Q: What does r2SCAN give for CaIrAl<sub>4</sub> [Pmma]?
A: The shear modulus is 57.5 GPa, the Young's modulus is 142 GPa, the Poisson ratio is 0.23, the density is 5.06 g/cm³, the hydrostatic bulk modulus is 87.6 GPa and the universal anisotropy index is 0.39.

Task: estimate the r2SCAN result for TiPdIn<sub>2</sub> [P4/mmm].
Answer: shear modulus 47.6 GPa, Young's modulus 125 GPa, Poisson ratio 0.31, density 8.71 g/cm³, hydrostatic bulk modulus 109 GPa and universal anisotropy index 1.5

Q: What does r2SCAN give for IrZn<sub>13</sub> [C2/m]?
A: The shear modulus is 47.3 GPa, the Young's modulus is 124 GPa, the Poisson ratio is 0.31, the density is 8.63 g/cm³, the hydrostatic bulk modulus is 108 GPa and the universal anisotropy index is 0.57.

Q: What does r2SCAN+U give for Sr<sub>6</sub>BiFe(BO<sub>3</sub>)<sub>6</sub> [R-3]?
A: The shear modulus is 44.2 GPa, the Young's modulus is 113 GPa, the Poisson ratio is 0.28, the density is 4.73 g/cm³, the hydrostatic bulk modulus is 82.0 GPa and the universal anisotropy index is 0.23.